{"compound": "RbLi2F3(100)", "space_group": "#71", "system": "5.8 Å film", "method": "r2SCAN+SOC", "calculated band gap [eV]": 6.5}
{"compound": "Ag2HgSnS2Se2", "space_group": "Fmm2", "system": "As substituting for S, 12.5% As", "method": "r2SCAN", "lattice constant a [Å]": 8.288, "lattice constant b [Å]": 8.395, "lattice constant c [Å]": 12.17, "mean distance from the doped site to its 4 nearest neighbours [Å]": 2.570, "change in volume per atom [%]": 0.237}